At the hybrid DFT (HSE06) level, an O monovacancy neighboring substitutional La on the Hf site in m-hafnium oxide (charge +2, spin 1/2, on the O site with 3 Hf at a mean 2.08 Å, about C1 symmetry, nucleus: Hf with 7 O at 2.03 to 2.59 Å, 2.59 Å from the atom with the most spin) (remark: the isotropic part lacks core polarization) shows a principal component of A(¹⁷⁷Hf) with the smallest absolute value of -3.89 MHz, a principal component of A(¹⁷⁷Hf) with the second-largest magnitude of -4.34 MHz and a ¹⁷⁷Hf principal hyperfine coupling constant (largest in magnitude) of -4.48 MHz.